When Pb4Ti2Ta2O13 [Imm2] is calculated with r²SCAN, the Ta 5d electron count per atom (filled states) is 2.3, the barycentre of the filled part of the Ta 5d band referenced to the valence band edge Ev is -3.81 eV, the O 2p electron count per atom (filled states) is 4.9 and the barycentre of the filled part of the O 2p band referenced to the valence band edge Ev is -2.33 eV.
We ran r²SCAN+U shifted to the HSE06 gap on HgZnNiF6 [P-31c] and found that its direct absorption onset at α = 1 μm⁻¹ is 4.53 eV, its calculated onset–gap separation (E_onset − E_gap) is 0.91 eV, its direct absorption onset at α = 10 μm⁻¹ is 5.29 eV, its absorption coefficient at 589 nm from direct transitions is 0.00 per μm and its ideal PCE at 0.5 μm absorber thickness (direct transitions only) is 0.0 %.
When Ca5Au2Ga [I4/mcm] is calculated with r²SCAN, the unscreened plasma frequency is 2.47 eV, the Fermi-surface rms average of vF is 3.37 ×10⁵ m/s, the figure of merit ρ0λ is 29.0 ×10⁻¹⁶ Ω m², the smallest intraband plasma frequency is 2.39 eV, the highest plasma frequency ωp in any direction is 2.51 eV and the product of bulk resistivity and mean free path (ρ0λ) along the optimal axis is 27.8 ×10⁻¹⁶ Ω m².
We ran r²SCAN on Y2Pd4Al5 [Fmmm] and found that its real relative permittivity (n² − k²) at 633 nm is -4.5 and its imaginary part of the dielectric function at 633 nm is 16.
We ran r²SCAN+rVV10 on Rb2Tl2SnBr6 [C2/m] and found that its formation energy per atom is -1.26 eV/atom.
We ran r²SCAN+rVV10 on Rb3Ce2AcTe6 [C2/m] and found that its formation energy per atom is -1.70 eV/atom.
When Ag2CdSnSeS3 [Cm] is calculated with HSE, the calculated VBM–CBM gap is 1.13 eV.
When TaNb14Rh [Cmmm] is calculated with r²SCAN, the nearest-neighbour bond length d(Nb–Rh) is 2.79 angstrom, the shortest Nb–Nb distance is 2.80 angstrom and the nearest-neighbour bond length d(Ta–Nb) is 2.80 angstrom.
When Fr2OsCl6 [Fm-3m] is calculated with r²SCAN + SOC, the magnetic polarization J (spin only) is 0.09 T.
We ran r²SCAN shifted to the HSE06 gap on LiAgZrSe3 [P21/m] and found that its n (λ = 589 nm, E at 33° to c) is 3.11, its principal refractive index at 589 nm (45° from a) is 3.35 and its refractive index along the b axis at 589 nm is 3.94.
We ran r²SCAN on Ba4Ga2Al3 [C2/m] (remark: metallic, and in good metals electrons carry most of the heat) and found that its ratio of bulk modulus to shear modulus is 1.41, its P-wave velocity VP is 3.23 km/s, its shear-wave speed cs is 1.95 km/s, its Debye-averaged speed of sound is 2.16 km/s, its Debye temperature is 201 K and its κL,min is 0.39 W m⁻¹ K⁻¹.
We ran r²SCAN on BiCo2GaS6 [P21/m] and found that its C46 is -3.3 GPa.
When Pb(SeH)Br [C2/m] is calculated with r²SCAN+rVV10, the Vzz at the Pb nucleus is 29.8 ×10²¹ V/m², the (Vxx − Vyy)/Vzz at the Pb site is 0.12, the Vzz at the H nucleus is 1.69 ×10²¹ V/m², the (Vxx − Vyy)/Vzz at the H site is 0.02, the magnitude of e²qQ/h at the H site is 0.117 MHz and the highest zero-field quadrupole resonance frequency of the H nuclei is 0.088 MHz.
We ran r²SCAN+U+rVV10 on FeAl2I8 [C2/m] and found that its electron effective mass is 42.00 m_0.
We ran r²SCAN+U+rVV10 on CoHfF6 [C2/m] and found that its a-axis hole mass mh,a is 13 m_0.
When BaAlGe3 [Fmm2] is calculated with r²SCAN, the interband imaginary permittivity ε″ at 0.5 eV is 64, the interband imaginary permittivity ε″ at 0.75 eV is 26, the interband imaginary permittivity ε″ at 1 eV is 13, the interband imaginary permittivity ε″ at 1.25 eV is 9.4, the interband imaginary permittivity ε″ at 1.5 eV is 11 and the interband imaginary permittivity ε″ at 2 eV is 21.
When CsRhTeO6 [P312] is calculated with r²SCAN, the average spin moment ms per Rh site including the moments it induces is 2 μB.
We ran r²SCAN+rVV10 on C14H12CoN4 [C2/c] and found that its mean atomic volume is 10.8 Å³/atom.
We ran r²SCAN on LaY3Al2 [Pmc21] and found that its reflectance at a wavelength of 450 nm is 51 %, its reflectance at a wavelength of 550 nm is 53 %, its reflectance at a wavelength of 633 nm is 56 % and its reflectance at a wavelength of 650 nm is 57 %.
When Y2Ag3Al5 [Ibam] is calculated with r²SCAN, the real relative permittivity (n² − k²) at 633 nm is 0.61 and the imaginary part of the dielectric function at 633 nm is 15.
When CaYAlO4 [I4mm] is calculated with r²SCAN, the electron effective mass is 0.61 m_0.
We ran r²SCAN+rVV10 on Cs2Sb [Pnma] and found that its shortest Sb–Sb distance is 2.91 angstrom, its nearest-neighbour bond length d(Cs–Sb) is 3.61 angstrom and its shortest Cs–Cs distance is 3.73 angstrom.
When U2Co3Al9 [Cmcm] is calculated with r²SCAN, the Fermi-level DOS including spin-orbit effects is 0.37 per eV per atom.
We ran r²SCAN on Sc2Co2Si [C2/c] and found that its B0 is 124 GPa.